Simulation summary

According to LAK, Ni3InSnSe2 (R-3m) has a DOS within ~0.4 eV of E$_F$ of 0.453 states/eV per atom.

According to DFT (PBEsol), V$_2$B$_3$ (Cmcm, no. 63) has a DOS within ~0.4 eV of E$_F$ of 0.394 states/eV per atom.

According to HSE06 hybrid DFT, TaNb$_5$Co$_4$Cu$_2$ (I4/mmm, no. 139) has a DOS within ~0.4 eV of E$_F$ of 0.716 states/eV per atom and an E$_{mix}$ (ref. Ta$_3$Co$_2$Cu and Nb$_3$Co$_2$Cu, both P4/mmm) of -5.966 meV per atom.

According to optPBE-vdW, a neutral vacant cobalt site in Ta$_2$CoAl$_3$ (P6$_3$/mmc, no. 194) (periodic cell with 36 atoms) has a DOS within ~0.4 eV of E$_F$ of 0.722 states/eV per atom.

According to r2SCAN meta-GGA, a neutral vacant lanthanum site (6-fold site) in La$_8$As$_3$P$_3$N (R$\bar{3}$m, no. 166) (periodic cell with 30 atoms) has a DOS within ~0.4 eV of E$_F$ of 0.353 states/eV per atom.

According to DFT (PBEsol), zinc at the iron position in Co$_2$FeSi (Fm$\bar{3}$m, no. 225) (1 out of 8) has a DOS within ~0.4 eV of E$_F$ of 0.966 states/eV per atom, a spin polarization near the Fermi level of -60.84 %, a net spin magnetisation per cell of 38.7 Bohr magnetons and a largest on-site spin moment of 2.756 Bohr magnetons.

According to rMS-RPBEl, a neutral vacant chromium site (8-fold site) in Cr$_3$Al$_4$ (I4/mmm, no. 139) (periodic cell with 35 atoms) has a DOS within ~0.4 eV of E$_F$ of 0.508 states/eV per atom, a spin polarization near the Fermi level of -14.97 %, a net spin magnetisation per cell of 8.586 Bohr magnetons and a largest on-site spin moment of 2.220 Bohr magnetons.

At the r²SCAN+SOC level, Hf$_3$TiC$_2$N$_2$ (P4/mmm, no. 123) shows a DOS within ~0.4 eV of E$_F$ of 0.274 states/eV per atom.

According to DFT (PBEsol), a neutral Ar interstitial in SrPd2In (P63/mmc) (32-atom cell) has a DOS within ~0.4 eV of E$_F$ of 0.442 states/eV per atom.

At the DFT (PBEsol) level, MnFeCo$_2$Ni$_6$ (P2$_1$/m, no. 11) shows a DOS within ~0.4 eV of E$_F$ of 1.082 states/eV per atom, a spin polarization near the Fermi level of -39.05 %, a largest on-site spin moment of 3.009 Bohr magnetons and an E$_{mix}$ (ref. MnFe$_3$Ni$_6$ and MnCo$_3$Ni$_6$, both P21/m) of -3.299 meV per atom.

According to DFT (PBEsol), silver at the palladium position (site 1 of 2) in alpha-NbPd$_3$ (1 out of 27) has a DOS within ~0.4 eV of E$_F$ of 0.504 states/eV per atom.

At the r²SCAN-L level, D0c Pt$_3$Al shows a DOS within ~0.4 eV of E$_F$ of 0.516 states/eV per atom.

At the HSEsol level, HfIr$_5$Al$_4$ (P4/mmm, no. 123) (remark: doubtful) shows a DOS within ~0.4 eV of E$_F$ of 0.132 states/eV per atom.

At the DFT (PBEsol) level, cadmium at the titanium position (site 2 of 2) in TiAl$_3$ (titanium trialuminide) (I4/mmm, no. 139) (with 12.5% cadmium) shows a DOS within ~0.4 eV of E$_F$ of 0.364 states/eV per atom.

At the GAM level, BaInP (Pnma, no. 62) shows a DOS within ~0.4 eV of E$_F$ of 0.183 states/eV per atom.

According to OFR2, neutral boron in an interstitial position in Sr$_2$MnFeO$_6$ (P4/mmm, no. 123) (periodic cell with 40 atoms) has a DOS within ~0.4 eV of E$_F$ of 0.229 states/eV per atom, a spin polarization near the Fermi level of -20.93 %, a net spin magnetisation per cell of 27.88 Bohr magnetons and a largest on-site spin moment of 3.206 Bohr magnetons.

According to r2SCAN meta-GGA, a neutral vacant manganese site (site 4 of 4) in TiTa$_3$Mn$_8$ (P3m1, no. 156) (periodic cell with 36 atoms) (remark: doubtful: the cell isn't fully relaxed) has a DOS within ~0.4 eV of E$_F$ of 0.917 states/eV per atom, a spin polarization near the Fermi level of 4.57 %, a net spin magnetisation per cell of 23.67 Bohr magnetons and a largest on-site spin moment of 2.856 Bohr magnetons.

At the r²SCAN+rVV10 level, a neutral vacant iridium site (4-fold site) in ScIr$_6$Si$_4$ (P$\bar{6}$m2, no. 187) (periodic cell with 33 atoms) shows a DOS within ~0.4 eV of E$_F$ of 0.317 states/eV per atom.

According to r2SCAN meta-GGA, a neutral Ag-on-La antisite (next to 4 Ag, 1 Al and 9 La) in La4AgAl (P4/mmm) (24-atom cell) has a DOS within ~0.4 eV of E$_F$ of 0.997 states/eV per atom.

According to r²SCAN+rVV10, lutetium at the yttrium position in YCo$_2$Ga$_2$ (I4/mmm, no. 139) (1 out of 5) has a DOS within ~0.4 eV of E$_F$ of 0.583 states/eV per atom.

At the r²SCAN+SOC level, Ag$_5$Al$_7$ (Pm, no. 6) shows a DOS within ~0.4 eV of E$_F$ of 0.302 states/eV per atom.

According to HSE06 hybrid DFT, a neutral V vacancy (next to 8 V) in V7Ru (Im-3m) (32-atom cell) has a DOS within ~0.4 eV of E$_F$ of 0.918 states/eV per atom.

According to mBEEF, fcc copper has a DOS within ~0.4 eV of E$_F$ of 0.285 states/eV per atom.

At the r2SCAN meta-GGA level, Zr$_4$Ni$_8$AlGaSb$_2$ (C2/m, no. 12) shows a DOS within ~0.4 eV of E$_F$ of 0.505 states/eV per atom and an E$_{mix}$ (ref. Zr$_2$Ni$_4$GaSb and Zr$_2$Ni$_4$AlSb, both P$\bar{3}$m1) of -0.278 meV per atom.